Calculated properties

Mg₁₀P₄N₁₃F in #8 | r2SCAN+rVV10 | volume: 11 Å³ per atom
CaMn₂O₄ in #174 | r2SCAN+U | bulk modulus: 114 GPa
B6TeO12 in R-3 | r2SCAN | bulk modulus: 25 GPa
aluminum orthovanadate in #148 | r2SCAN+rVV10 | energy of formation: -2.8 eV per atom
Ti₂Pd₄Zn in #139 | r2SCAN | calculated band gap: 0.0 eV
ordered Zr₀.₅Ti₀.₅NiGe in #115 | r2SCAN | bulk modulus: 153 GPa
PtCu (100) in #123 | r2SCAN | work function: 5.0 eV
CuGa3As2Se2 in P-4m2 | r2SCAN | density: 5.40 g/cm³ | energy above competing phases: 9 meV/atom | cohesive energy: 3.41 eV/atom